First-principles data

[r²SCAN] triclinic Mn2Fe7Si3 (P-1), (1-10) slab: work function = 4.2 eV